## AgSe(110) surface (F4̄3m), 6.3 Å thick
revPBE+D3(BJ) results
work function: 5.71 eV

## TaVN₂(112̄0) surface (P6̄m2), 5.7 Å thick
r²SCAN results
remark: doubtful
work function: 4.08 eV